[HSE06 ΔSCF on r2SCAN+rVV10 geometries] amorphous Al2O3 surface at a coverage of 7.2 OH per nm², surface Al atom (bonded to 4 O, and to N of the adsorbate; 1.7 Å below the adsorbate-free surface's top heavy atom) beside intact adsorbed trimethyl(pyrrolidino)silane, at a coverage of 0.90/nm² (remark: its lab check passed, but had no case like this; one small patch, and a learned potential made the glass; the surface is metastable, as it has a lower form; a bond of the surface opens): aluminum 2p3/2 core-electron binding energy shift (ΔCEBE) from the same level in the substrate = 0.81 eV